Simulation summary

Q: What does r2SCAN on r2SCAN+rVV10 geometries give for a surface Zn atom (bonded to 3 O, and to C of the adsorbate; 0.2 Å above the adsorbate-free surface's top heavy atom) beside the adsorbed product of the step AlMe3 → AlMe2* + Me* on adsorbate-free wurtzite-type ZnO(10-10) (surface coverage 0.75 nm⁻²) (remark: the product may have lower forms)?
A: The ground-state q_Bader(Zn) is 1.08 e and the net Bader charge of the core-ionized zinc atom, core-hole charge included is 1.65 e.